Calculated properties

Crystal  Space group  Method  Electron effective mass m* [m₀]
Cs3GaAs2  P21/c  r2SCAN+rVV10  0.30
C4H10CuIN2  C2/m, no. 12  r2SCAN+rVV10  0.65
SbN2F5  Immm, no. 71  r2SCAN+rVV10  1.30
AlNa3Br6  Cmc21, no. 36  r2SCAN+rVV10  0.40
RhCsP2S7  C2, no. 5  r2SCAN+rVV10  1.60
MoV2O8  Cm, no. 8  r2SCAN+rVV10  1.50
Sc2ErNa3Se6  C2/m, no. 12  r2SCAN  0.70
C3H4N6O4  Pna21, no. 33  r2SCAN+rVV10  8.30
Tl2Ca3Br8  C2/m  r2SCAN+rVV10  0.72
Na3B5O9·H2O  Pca21, no. 29  r2SCAN  0.58
Tm6SeO12  R-3, no. 148  r2SCAN  1.00
Fr3YAs2O8  P-3m1, no. 164  r2SCAN  0.38
ordered In0.125Al0.875N  Cm, no. 8  r2SCAN  0.30
TlCeCr2O8  C2/m  r2SCAN+U  2.70
C6H18O8P2Zn  C2/c, no. 15  r2SCAN+rVV10  1.30
TiNaRbS3  Cmcm, no. 63  r2SCAN+rVV10  0.89
AlNaSeS  I212121, no. 24  r2SCAN  0.28
BeCdTe2  I-42d, no. 122  r2SCAN+rVV10  0.38
TiLaTlO4  P4/nmm, no. 129  r2SCAN+rVV10  0.92
FeAgF5  C2/c, no. 15  r2SCAN+U  4.20
AcYK2Se4  P2/m, no. 10  r2SCAN+rVV10  0.60
InCo4O8  Cm, no. 8  r2SCAN+U  0.90
MgTe2F10  Ibam, no. 72  r2SCAN+rVV10  1.60
Pa2MnZnO8  C2, no. 5  r2SCAN  4.60